| Compound | Space group | Method | Energy of mixing from SrHN and BaHN in the Cmcm structure [meV/atom] |
|---|---|---|---|
| BaSrH2N2 | Amm2 | RPA@r2SCAN | 26.76 |